Calculated properties

Al substituting for Ni at the Σ9 (221)[1-10] symmetric tilt grain boundary in CsCl-type NiAl, 1.35 solute atoms per nm²
functional: DFT (PBEsol)
remark: not checked against measurements; a lower structure may exist
most-stable-site segregation energy, bulk NiAl same-site reference, negative when bound: -1.19 eV